Cs4Pb2Cl4IBr3 (Amm2) by optB88-vdW → electron effective mass m* 0.32 m_0
Rb2MgClBr3 (Immm) by PBEsol → formation enthalpy -1.85 eV/atom
PdNi5Se8 (I-4m2), neutral vacant Ni site (4-fold site), periodic cell with 28 atoms by PBEsol+DMFT → largest local d moment surviving at long times in the paramagnet 0.113 μ_B, maximum short-time (τ = 0) d-shell moment 1.093 μ_B
(1 0 1)-oriented Cu2O surface (P4_32_12), d_slab = 7.0 Å by BEEF-vdW (remark: doubtful: the cells may differ in a second way, such as a distortion that only some of them made, so their differences needn't come from the stated change) → electron affinity χ 4.77 eV [measured: Cu2O (cuprite, Pn-3m): electron affinity 3.3 eV (approximate)]
BeCu2Cl4 (I-42m), neutral vacant Cl site, periodic cell with 35 atoms by BEEF-vdW → calculated largest energy gap near the Fermi level 2.663 eV, calculated energy gap between occupied and unoccupied states 0.028 eV
Y3Te2Se (I4/mmm), (110) surface, 11.8 Å film by HSE06 (remark: doubtful: it includes the strain energy of another functional's geometry) → E_surf 0.34 J m⁻²
(1 1 0)-oriented MnFe3Ni2 surface (P4mm), d_slab = 6.0 Å by r2SCAN (remark: doubtful: this method may have relaxed the cell to another structure than the given one) → vacuum work function 4.52 eV
In3GaP2As2 (Fmm2) by HSE06 → calculated largest energy gap near the Fermi level 1.008 eV, calculated energy gap between occupied and unoccupied states 1.008 eV
(1 0 0)-oriented AuAg2SiSe4 surface (I-42m), d_slab = 5.8 Å by PET-MAD-S 1.6 (machine-learned potential) → E_surf 0.30 J m⁻²
(10-11)-oriented Au2Sn3 surface (R-3c), d_slab = 11.7 Å by PBEsol → vacuum work function 4.47 eV
(11-20)-oriented LaAu4AgGa2 surface (R-3m), d_slab = 8.9 Å by r²SCAN+D4 → vacuum work function 4.20 eV
Ga2Al2NP3 (Cm), (010) surface, 7.3 Å film by HSE06 → ionization energy 6.04 eV